DFT results

crystal, space group, system, functional, remark, result, experimental value
AgBS2(100) surface, P2_1, 13.0 Å slab, HISS, -, computed energy band gap 2.76 eV, -
NbRh2Zn, I4/mmm, -, HISS, -, computed energy band gap 0.00 eV, -
TiIrO4, Pmn21, "neutral O vacancy (next to 2 Ir and 1 Ti), 48-atom cell, from the pure elements", SevenNet-0 (machine-learned potential), -, energy of formation 2.44 eV, -
Mg2ScPd(110) surface, F-43m, 9.4 Å slab, v2-sregTM, -, electronic DOS in a window of about ±0.2 eV centered on the Fermi energy 0.816 states/eV per atom, -
Co6AgCu7, Amm2, "Al-for-Co substitution (Al_Co) (site 6 of 6), Al doping level: 16.7%", PBEsol, -, electronic DOS in a window of about ±0.4 eV centered on the Fermi energy 0.823 states/eV per atom; spin polarization ratio near the Fermi energy -49.37 %; total spin moment per cell 6.669 μB; highest spin magnetic moment among all atomic sites 1.552 μB, -
davemaoite (calcium metasilicate), Pm-3m, "Pb-for-Si substitution (Pb_Si), substituted fraction x = 1/8", DD-PBE0, -, computed largest spacing between adjacent energy levels near the Fermi level 5.157 eV; computed energy of the lowest unoccupied state relative to the highest occupied state 5.157 eV, -
Cu2SiSe3(100) surface, Imm2, 11.7 Å slab, vdW-DF3-opt1, -, electron affinity χ 4.81 eV, -
cubic niobium-tin, -, "vanadium-for-Sn substitution, substituted fraction x = 1/8", SCAN+rVV10, -, electronic DOS in a window of about ±0.4 eV centered on the Fermi energy 1.008 states/eV per atom, -
Zr2PtNi3Si4, P-4m2, "neutral Ni-site vacancy (V_Ni) (4-fold site), 40-atom supercell, referenced to the pure elements", r2SCAN, -, energy of formation 1.25 eV, -
MnSnS4, P2/m, "freestanding sheet, thickness 1 layer", rVV10, -, net magnetic moment μ 0.50 Bohr magnetons per atom, -
Al2AsSb, R-3m, "neutral H interstitial, 28-atom cell, from the pure elements", r2SCAN+SOC, doubtful: it includes the strain energy of another functional's geometry, energy of formation 0.86 eV, -
B11 TiAg, -, "In-for-Ti substitution (In_Ti), substituted fraction x = 1/16", vdW-DF-cx, doubtful: it includes the strain energy of another functional's geometry, substitutional energy 0.30 eV, -
MnFe2Ni, P4mm, -, MEAM (force field), -, Voigt–Reuss–Hill shear modulus 51.91 GPa; E_VRH 141.0 GPa; elastic tensor component C11 267.8 GPa; elastic tensor component C12 87.61 GPa; elastic tensor component C13 140.5 GPa; elastic tensor component C33 213.1 GPa, -
AlB2-type zirconium diboride, P6/mmm, "Zn-for-Zr substitution (Zn_Zr), substituted fraction x = 1/8", r2SCAN, -, electronic DOS in a window of about ±0.4 eV centered on the Fermi energy 0.125 states/eV per atom, -
CuNiP, F-43m, "Co-for-Ni substitution (Co_Ni), substituted fraction x = 1/8", r2SCAN, -, electronic DOS in a window of about ±0.4 eV centered on the Fermi energy 0.588 states/eV per atom, -
V2CrB6, P6/mmm, "Nb-for-vanadium substitution (Nb_V), substituted fraction x = 1/12", PBEsol, -, electronic DOS in a window of about ±0.4 eV centered on the Fermi energy 0.446 states/eV per atom; spin polarization ratio near the Fermi energy 10.18 %; total spin moment per cell 5.206 μB; highest spin magnetic moment among all atomic sites 1.033 μB, -
ordered MgSn0.5Si0.5N2, P222_1, "neutral N-site vacancy (V_N) (next to 1 Si), supercell of 32 atoms", r2SCAN+D3(BJ), -, total spin moment per cell 1 μB; highest spin magnetic moment among all atomic sites 0.100 μB, -
YScCS, R3m, -, TM, -, computed energy of the lowest unoccupied state relative to the highest occupied state 0.000 eV, -
SrMg6Ag2, P4/mmm, -, LDA, -, electronic DOS in a window of about ±0.4 eV centered on the Fermi energy 0.429 states/eV per atom, -
BaRh2Sb(10-10) surface, R-3m, 5.2 Å slab, r2SCAN+rVV10, -, electronic DOS in a window of about ±0.2 eV centered on the Fermi energy 0.784 states/eV per atom, -
Co5Ni3, Cmmm, -, r2SCAN, -, volume 10.6 Å^3/atom, -
Zr4Pd3PtGe4, Pm, -, PBEsol, -, volume 16.7 Å^3/atom, -
K2W2O7 (potassium ditungstate), P2_1/c, "(010) face, 20.6 Å slab", LDA, -, ionization potential 5.89 eV, -
Zn2TiO4 (zinc orthotitanate), Fd-3m, -, HSE06, -, computed largest spacing between adjacent energy levels near the Fermi level 5.152 eV; computed energy of the lowest unoccupied state relative to the highest occupied state 5.152 eV, "optical gap = 3.44 eV (cubic inverse spinel, direct Tauc plot, phase assigned within multiphase powder, diffuse reflectance Tauc plot)"
LaInO(100) surface, P4/nmm, 4.0 Å slab, HISS+SOC, doubtful, workfunction 2.80 eV, -
BeZn6S4Te3, Cm, "neutral interstitial Be (Be_i), supercell of 28 atoms", AM05, -, computed largest spacing between adjacent energy levels near the Fermi level 0.852 eV; computed energy of the lowest unoccupied state relative to the highest occupied state 0.852 eV, -
Sr2Ta2O7 (strontium pyrotantalate), Cmcm, "As-for-O substitution (As_O) (site 4 of 5), substituted fraction x = 1/28", HSE06, -, substitutional energy 6.53 eV, -
Hf4CuP(101) surface, P4/mcc, 8.1 Å slab, BEEF-vdW, doubtful: it includes the strain energy of another functional's geometry, surface energy 1.92 J/m^2, -
ordered CsHgBrI0.5Cl1.5, Pm, -, GAM, -, electron effective mass 0.50 m₀, -
SrZrPI, R3m, -, BLYP, -, computed energy band gap 0.00 eV, -
Tl2ZrF6, P-3m1, "Cd-for-Tl substitution (Cd_Tl), substituted fraction x = 1/6", HSE12s, -, computed largest spacing between adjacent energy levels near the Fermi level 3.022 eV; computed energy of the lowest unoccupied state relative to the highest occupied state 1.763 eV; total spin moment per cell 1 μB; highest spin magnetic moment among all atomic sites 0.403 μB, -
RuCoNi2Al4, P4/mmm, -, PBEsol, -, electronic DOS in a window of about ±0.4 eV centered on the Fermi energy 0.410 states/eV per atom; spin polarization ratio near the Fermi energy -2.17 %; highest spin magnetic moment among all atomic sites 0.529 μB, -